MgZnCd2O4 [Pmma], 2 + 2 superlattice by PBEsol => mean distance from Mg to its 6 nearest neighbours 2.260 Å